r²SCAN with HSE06 band edges gives Dy on Li's site in LiMg4Os2H13 (P63/mmc) (remark: further charges may be stable) a full width at half maximum of the emission band at room temperature for hole capture at charge +1 of 0.50 eV.

DD-RSH-CAM gives an indium antisite on the zinc site (InZn) in ZnInAlO4 (Cmcm, No. 63) an ε(+/0) − E_v of 4.85 eV and an E_c − ε(+/0) of 0.03 eV.

DFT-r2SCAN predicts that the (100) facet of Sr(NO2)2·H2O (P2_1, No. 4) (outermost layer 2 O (out of O2H), subsurface 2 N (out of N2O), O (out of N2O), N, H (out of O2H) and 2 O) has a surface energy of 0.41 J/m2.

r²SCAN with HSE06 band edges gives a vacant strontium site (VSr) in SrY2Si3O10 (P-1, No. 2) a number of singly occupied orbitals in the +2 charge state of 0.00, a number of singly occupied orbitals in the +1 charge state of 1, a number of singly occupied orbitals in the 0 charge state of 0.00, a number of singly occupied orbitals in the -1 charge state of 1 and a number of singly occupied orbitals in the -2 charge state of 0.00.

DFT-r2SCAN gives the (001) facet of CaCuAuSi2 (I-4m2, No. 119) (outermost layer a half-occupied layer of Ca, subsurface Si) a directionally averaged tensile surface stress of 0.3 N/m.

DFT-r2SCAN predicts that the (013) surface of SrLa3O4Se3 (Amm2) (ending in 2 O over Se and, on the other side, ending in 2 O over 2 Se) has a mean surface excess energy per unit area of 0.59 J/m2 and an average of the principal surface stresses (mean of both faces, tension positive) of 0.9 N/m.

DFT-r2SCAN gives a boron dopant on an aluminum site neighboring a carbon dopant on a nitrogen site (BAl–CN) in wurtzite aluminum nitride (P6_3mc, No. 186) an E_bind (positive if bound) for (B_Al-C_N) (q = +2) from B_Al (q = +1) + C_N (q = +1) of 1.47 eV, an E_bind (positive if bound) for (B_Al-C_N) (q = 0) from B_Al (q = 0) + C_N (q = 0) of 0.79 eV and an E_bind (positive if bound) for (B_Al-C_N) (q = -1) from B_Al (q = 0) + C_N (q = -1) of 0.50 eV.

DFT-HSE06 predicts that a vanadium antisite on the copper site in RbCu2VS4 (Ama2, No. 40) (site multiplicity 4, Wyckoff letter b, coordinates 0.25, 0.4, 0.25) has an ε(+/0) − E_v of 0.91 eV, an E_c − ε(+/0) of 1.24 eV, an ε(0/−) − E_v of 1.33 eV, an E_c − ε(0/−) of 0.82 eV, an ε(−/2−) − E_v of 1.75 eV and an E_c − ε(−/2−) of 0.40 eV.

DFT-r2SCAN predicts that the (100) surface of Zr3ZnIn2 (P4/mmm) (ending in 3 Zr over ZnIn2) has a work function Φ of 3.25 eV.

DFT-r2SCAN gives the (111) facet of L21 ScPd2Ga (outermost layer a half-occupied layer of Ga, subsurface Pd) a surface energy of 1.58 J/m2.

DFT-HSE06 predicts that S on O's site in ε-Bi2O3 (Pccn) (site 8e at 0.13 0.06 0.83) has an ε(3+/2+) − E_v of 0.61 eV, an E_c − ε(3+/2+) of 2.66 eV, an ε(2+/0) − E_v of 1.40 eV, an E_c − ε(2+/0) of 1.88 eV, an ε(0/2−) − E_v of 3.27 eV and an E_c − ε(0/2−) of 0.00 eV.

r²SCAN with HSE06 band edges predicts that N on S's site in Sr2ScGaS5 (Cmc21) (site 4a at 0 0.05 0.64, in the growth that favours it most) has a ΔE_f(q = +1) with the Fermi energy at the VBM of 2.91 eV, a ΔE_f(q = 0) with the Fermi energy at the VBM of 2.73 eV and a ΔE_f(q = -1) with the Fermi energy at the VBM of 3.64 eV.

r²SCAN with HSE06 band edges gives a beryllium antisite on the copper site (BeCu) in Cu2BeSiSe4 (I-42m, No. 121) (optimal growth conditions for forming the defect) (remark: further charges may be stable) a defect formation enthalpy with the Fermi energy at midgap of 0.94 eV.

DFT-HSE06 gives Ga vacancy in InGaZnO4 (P2/m) (an ordered alloy) (remark: the host may rearrange around v_Ga(0); v_Ga can rearrange into a lower defect) a total magnetization for charge state q = 0 of 1 Bohr magnetons.

DFT-r2SCAN predicts that the (010) facet of SrMg4Ga2 (Cmmm, No. 65) (outermost layer a half-occupied layer of Sr, subsurface Ga) has a perpendicular relaxation of the outermost strontium atoms away from the slab's central plane of -0.41 Å.

DFT-r2SCAN gives a random alloy of W0.25V0.75 (Im-3m) a mean atomic volume of 13.9 Å³/atom.